binary-encounter-Bethe (BEB) theory on G0W0 levels//ωB97X-D3(BJ) predicts that gaseous LuF2 (name: lutetium difluoride) (remark: not checked against measurements) has a 8 eV total electron ionisation (EI) cross-section of 0.134 Å², a 10 eV total electron ionisation (EI) cross-section of 0.478 Å², a 12 eV total electron ionisation (EI) cross-section of 0.767 Å², a 15 eV total electron ionisation (EI) cross-section of 1.22 Å², a 20 eV total electron ionisation (EI) cross-section of 2.43 Å² and a 30 eV total electron ionisation (EI) cross-section of 4.14 Å².
binary-encounter-Bethe (BEB) theory on G0W0 levels//ωB97X-D3(BJ) predicts that gaseous MgO (name: magnesium monoxide) (remark: not checked against measurements; spin-contaminated) has a 8 eV total electron ionisation (EI) cross-section of 0.0291 Å², a 10 eV total electron ionisation (EI) cross-section of 0.437 Å², a 12 eV total electron ionisation (EI) cross-section of 0.921 Å², a 15 eV total electron ionisation (EI) cross-section of 1.80 Å², a 20 eV total electron ionisation (EI) cross-section of 2.89 Å² and a 30 eV total electron ionisation (EI) cross-section of 4.05 Å².
binary-encounter-Bethe (BEB) theory on G0W0 levels//ωB97X-D3(BJ) gives gaseous Ru(EtCp)(CO) (name: carbonyl(ethylcyclopentadienyl)ruthenium) (remark: not checked against measurements) a 8 eV total electron ionisation (EI) cross-section of 0.369 Å², a 10 eV total electron ionisation (EI) cross-section of 1.61 Å², a 12 eV total electron ionisation (EI) cross-section of 3.21 Å², a 15 eV total electron ionisation (EI) cross-section of 6.25 Å², a 20 eV total electron ionisation (EI) cross-section of 12.2 Å² and a 30 eV total electron ionisation (EI) cross-section of 20.5 Å².
binary-encounter-Bethe (BEB) theory on G0W0 levels//ωB97X-D3(BJ) gives gaseous RuCp(allyl)(CO) (name: (allyl)(carbonyl)(cyclopentadienyl)ruthenium) (remark: not checked against measurements) a 8 eV total electron ionisation (EI) cross-section of 0.0431 Å², a 10 eV total electron ionisation (EI) cross-section of 1.16 Å², a 12 eV total electron ionisation (EI) cross-section of 2.92 Å², a 15 eV total electron ionisation (EI) cross-section of 6.08 Å², a 20 eV total electron ionisation (EI) cross-section of 12.4 Å² and a 30 eV total electron ionisation (EI) cross-section of 21.4 Å².
binary-encounter-Bethe (BEB) theory on Hartree-Fock orbitals with an ωB97M-V threshold gives gaseous NbMe3 (name: trimethylniobium) (remark: not checked against measurements) a 8 eV total electron ionisation (EI) cross-section of 0.125 Å².
binary-encounter-Bethe (BEB) theory on Hartree-Fock orbitals with an ωB97M-V threshold gives gaseous W(NO) (name: nitrosyltungsten) (remark: not checked against measurements; a ground state's spin is unsure; spin-contaminated) a 8 eV total electron ionisation (EI) cross-section of 0.00464 Å², a 10 eV total electron ionisation (EI) cross-section of 0.524 Å², a 12 eV total electron ionisation (EI) cross-section of 1.53 Å² and a 15 eV total electron ionisation (EI) cross-section of 2.86 Å².
binary-encounter-Bethe (BEB) theory on G0W0 levels//ωB97X-D3(BJ) gives gaseous Al(C5Me5)Me (name: methyl(pentamethylcyclopentadienyl)aluminium) (remark: not checked against measurements) a 8 eV total electron ionisation (EI) cross-section of 0.696 Å², a 10 eV total electron ionisation (EI) cross-section of 1.99 Å², a 12 eV total electron ionisation (EI) cross-section of 3.50 Å², a 15 eV total electron ionisation (EI) cross-section of 7.00 Å², a 20 eV total electron ionisation (EI) cross-section of 14.7 Å² and a 30 eV total electron ionisation (EI) cross-section of 25.2 Å².
binary-encounter-Bethe (BEB) theory on G0W0 levels//ωB97X-D3(BJ) predicts that gaseous VEt4 (name: tetraethylvanadium) (remark: not checked against measurements) has a 8 eV total electron ionisation (EI) cross-section of 0.0276 Å², a 10 eV total electron ionisation (EI) cross-section of 0.566 Å², a 12 eV total electron ionisation (EI) cross-section of 1.70 Å², a 15 eV total electron ionisation (EI) cross-section of 4.94 Å², a 20 eV total electron ionisation (EI) cross-section of 11.9 Å² and a 30 eV total electron ionisation (EI) cross-section of 21.5 Å².
binary-encounter-Bethe (BEB) theory on G0W0 levels//ωB97X-D3(BJ) gives gaseous Ga(SiH3)2 (name: bis(silyl)gallium) (remark: not checked against measurements) a 8 eV total electron ionisation (EI) cross-section of 0.157 Å², a 10 eV total electron ionisation (EI) cross-section of 0.713 Å², a 12 eV total electron ionisation (EI) cross-section of 1.48 Å², a 15 eV total electron ionisation (EI) cross-section of 3.65 Å², a 20 eV total electron ionisation (EI) cross-section of 7.11 Å² and a 30 eV total electron ionisation (EI) cross-section of 11.2 Å².
binary-encounter-Bethe (BEB) theory on G0W0 levels//ωB97X-D3(BJ) gives gaseous Ti(OH)3 (name: trihydroxotitanium) (remark: not checked against measurements) a 8 eV total electron ionisation (EI) cross-section of 0.0183 Å², a 10 eV total electron ionisation (EI) cross-section of 0.139 Å², a 12 eV total electron ionisation (EI) cross-section of 0.308 Å², a 15 eV total electron ionisation (EI) cross-section of 1.52 Å², a 20 eV total electron ionisation (EI) cross-section of 3.56 Å² and a 30 eV total electron ionisation (EI) cross-section of 6.46 Å².
binary-encounter-Bethe (BEB) theory on G0W0 levels//ωB97X-D3(BJ) predicts that gaseous W(C6H6)(CO)2 (name: (benzene)dicarbonyltungsten) (remark: not checked against measurements) has a 8 eV total electron ionisation (EI) cross-section of 0.773 Å², a 10 eV total electron ionisation (EI) cross-section of 2.35 Å², a 12 eV total electron ionisation (EI) cross-section of 3.94 Å², a 15 eV total electron ionisation (EI) cross-section of 6.72 Å², a 20 eV total electron ionisation (EI) cross-section of 12.4 Å² and a 30 eV total electron ionisation (EI) cross-section of 20.3 Å².
binary-encounter-Bethe (BEB) theory on G0W0 levels//ωB97X-D3(BJ) predicts that gaseous Sn(SiH3) (name: (silyl)tin) (remark: not checked against measurements) has a 8 eV total electron ionisation (EI) cross-section of 0.225 Å², a 10 eV total electron ionisation (EI) cross-section of 1.23 Å², a 12 eV total electron ionisation (EI) cross-section of 2.28 Å², a 15 eV total electron ionisation (EI) cross-section of 4.17 Å², a 20 eV total electron ionisation (EI) cross-section of 6.83 Å² and a 30 eV total electron ionisation (EI) cross-section of 9.55 Å².